According to PET-OMAD-S (machine-learned potential), a P-on-C substitution in Ta2CN [P-6m2] (1 in 8) has an energy of substitution of 0.23 eV.

At the r2SCAN level, a neutral Ga vacancy (site 3 of 4) in Ga4AlP2As3 [P1] (30-atom cell) (remark: doubtful: the moment doesn't fit the electron count, so bands are partly filled on this k-mesh) shows a total magnetization of the cell of 1.151 Bohr magnetons and a maximum atom-resolved spin moment of 0.179 Bohr magnetons.

At the WC level, the (010) facet of Co3RbO6 [C2/m] (16.8 Å film) (remark: doubtful: it includes the strain energy of another functional's geometry) shows an E_surf of 1.22 J/m².

According to BLYP, the (001) surface of WPt12 [Im-3] (7.4 Å film) has a near-Fermi-level density of states (DOS, window half-width ≈ 0.2 eV) of 1.172 states/eV per atom.

At the TASK level, a sheet of NbO2I [Pnma] (2 layers) shows a spectral absorptance of the suspended film at a wavelength of 589 nm of 2.609 % and a spectral absorptance of the suspended film at a wavelength of 193 nm of 24.54 %.

According to HSE06, a neutral vacancy on the B sublattice in NaBH3 [P-1] (60-atom cell) has a computed maximum gap around the Fermi energy of 3.858 eV, a computed occupied-unoccupied gap of 1.456 eV, a total magnetization of the cell of 1 Bohr magnetons and a maximum atom-resolved spin moment of 0.027 Bohr magnetons.

According to HSE06, a (110)-oriented film of MgSbSe2Br (about 11 Å thick (on the ordered crystal's own axes), with Cl for the outermost Br) has an E_vac − E_CBM of 3.90 eV.

At the r2SCAN level, a vanadium-on-Ti substitution (site 2 of 3) in In6Ti5 [C2/m] (1 in 15) shows an energy of substitution of 0.27 eV.

At the r2SCAN level, a La-on-Y substitution in B1 yttrium(III) nitride (1 in 27) shows a lattice parameter along the a axis of 4.912 Å, a mean dopant-site bond length (CN = 6) of 2.532 Å and a volume change per atom of 1.020 %.

At the HSE06 level, the (11-20) surface of Mo4InGeC2 [P-6m2] (7.8 Å film) shows a computed Eg of 0.00 eV.

At the r²SCAN+D3(BJ) level, a sheet of MoReSe4 [Cm] (2 layers) shows a work function Φ of 4.32 eV.

At the PBEsol level, Zn substituting for In in Rh3In [I4/mmm] (1 in 8) shows an energy of substitution of 0.09 eV.

According to PBEsol, Bi substituting for As in SC16 GaAs [Pa-3] (1 in 16) has an energy of substitution of 0.90 eV.

According to r2SCAN, Co5Mo2Cr [Cmmm] (remark: doubtful) has an aggregate compressional wave velocity VP of 5.775 km s⁻¹, a S-wave velocity of the polycrystalline material of 3.412 km s⁻¹ and a ΘD (elastic) of 492.4 K.

At the HSE06 level, a neutral vacancy on the O sublattice (next to 1 Cd and 3 Sc) in ZnCdSc4O8 [F-43m] (28-atom cell, from the pure elements) (remark: doubtful: it includes the strain energy of another functional's geometry) shows a formation energy E_f of 5.00 eV.

At the HSE06+D3(BJ) level, the neutral La self-interstitial in LaHCl2 [R3m] (28-atom cell) shows a computed maximum gap around the Fermi energy of 4.163 eV, a computed occupied-unoccupied gap of 0.817 eV, a total magnetization of the cell of 3 Bohr magnetons and a maximum atom-resolved spin moment of 0.462 Bohr magnetons.